[r²SCAN] Pt4Ni2TaSc (Pmm2): Bader partial charge averaged over Sc sites = 1.67 e, Bader partial charge averaged over Ta sites = 1.73 e, Bader partial charge averaged over Ni sites = 0.05 e, Bader partial charge averaged over Pt sites = -0.87 e
[r2SCAN+rVV10] C13H19ClO4 (P21): per-atom electron population of the occupied C(2p) states = 2.8, DOS-weighted average of E − E_VBM over occupied C 2p states = -4.67 eV, per-atom electron population of the occupied H(1s) states = 0.7, DOS-weighted average of E − E_VBM over occupied H 1s states = -4.78 eV, per-atom electron population of the occupied O(2p) states = 4.5, DOS-weighted average of E − E_VBM over occupied O 2p states = -3.31 eV
[r²SCAN] TaV2Mn3 (P4/mmm): atomic volume = 14 Å3/atom
[r²SCAN] Sc3Co2Si4 (C2/m): atomic volume = 15 Å3/atom